compound & symmetry & system & functional & result \\
\hline
NiAg$_{2}$TeO$_{6}$ & R3 & - & r2SCAN+U & energy above competing phases 40 meV/atom \\
Ta$_{3}$SiO$_{6}$ & R-3m & - & DFT (r2SCAN) & volume 13.9 Å³ per atom \\
NiBaO2(131) surface & Cmcm, no. 63 & no spin & r2SCAN+U & surface energy 1.09 J/m² \\
Be$_{8}$Si$_{3}$(121) slab & Ibam & - & DFT (r2SCAN) & surface energy 0.37 J/m² \\